Calculated properties

At the HSE06 level, the (Ge_Ga–V_N) defect complex in wurtzite GaN in P63mc (charge +1, spin 1/2, about C3v symmetry, nucleus: Ga with 4 N at 1.94 to 1.95 Å, 5.2 Å from the atom with the most spin) (remark: the isotropic part lacks core polarization) shows a smallest-magnitude principal value of the ⁶⁹Ga hyperfine tensor of -12.6 MHz, an intermediate-magnitude principal value of the ⁶⁹Ga hyperfine tensor of -13.7 MHz and a ⁶⁹Ga A-tensor eigenvalue of largest magnitude of -13.7 MHz.
At the HSE06 level, the (Li_Ga–Si_Ga) defect complex in β-Ga2O3 in C2/m (charge 0, spin 1/2, on the Ga site with 4 O at a mean 1.84 Å and the Ga site with 4 O at a mean 1.84 Å, about C1 symmetry, nucleus: Ga with 4 O at 1.83 to 1.86 Å, 3.3 Å from the atom with the most spin) (remark: the isotropic part lacks core polarization) shows a smallest-magnitude principal value of the ⁶⁹Ga hyperfine tensor of -13.1 MHz, an intermediate-magnitude principal value of the ⁶⁹Ga hyperfine tensor of -14.4 MHz and a ⁶⁹Ga A-tensor eigenvalue of largest magnitude of -14.6 MHz.
According to HSE06, the (Se_As–V_Ga) defect complex in zinc blende GaAs in F-43m (charge 0, spin 1, about Cs symmetry, nucleus: Ga with 4 As at 2.44 to 2.47 Å, 2.44 Å from the atom with the most spin, mean of 2 alike) (remark: the ground state is unsure; the isotropic part lacks core polarization) has a smallest-magnitude principal value of the ⁶⁹Ga hyperfine tensor of -22.1 MHz, an intermediate-magnitude principal value of the ⁶⁹Ga hyperfine tensor of -27.4 MHz and a ⁶⁹Ga A-tensor eigenvalue of largest magnitude of -29.0 MHz.
At the HSE06 level, a vacancy of P next to interstitial H in zinc-blende GaP in F-43m (charge +1, spin 1/2, about Cs symmetry, nucleus: Ga with 3 P at 2.31 to 2.32 Å, 4.03 Å from the atom with the most spin, mean of 2 alike) (remark: this charge is never the stable one; the isotropic part lacks core polarization) shows a smallest-magnitude principal value of the ⁶⁹Ga hyperfine tensor of 36.5 MHz, an intermediate-magnitude principal value of the ⁶⁹Ga hyperfine tensor of 37.8 MHz and a ⁶⁹Ga A-tensor eigenvalue of largest magnitude of 82.1 MHz.
At the HSE06 level, the (N_O–N_O) defect complex in InGaZnO4 in P2/m (Ga and Zn ordered in rows, charge -1, spin 1/2, on the O site with 2 Ga and 2 Zn at a mean 2.03 Å and the O site with 2 Ga and 2 Zn at a mean 2.03 Å, about C1 symmetry, nucleus: Ga with 4 O at 1.87 to 2.19 Å and 1 N at 1.91 Å, 1.91 Å from the atom with the most spin) (remark: the isotropic part lacks core polarization) shows a smallest-magnitude principal value of the ⁶⁹Ga hyperfine tensor of -125 MHz, an intermediate-magnitude principal value of the ⁶⁹Ga hyperfine tensor of -129 MHz and a ⁶⁹Ga A-tensor eigenvalue of largest magnitude of -131 MHz.